[rev-vdW-DF2] In in place of one Rh atom 2.2 Å below the Rh(111) surface: height of In relative to the top atomic plane of the clean surface = -2.11 Å, off-centre displacement of the indium atom = 0.05 Å, shortest In–Rh distance = 2.72 Å, Bader charge of the indium atom = 0.78 e, max. host atom displacement = 0.10 Å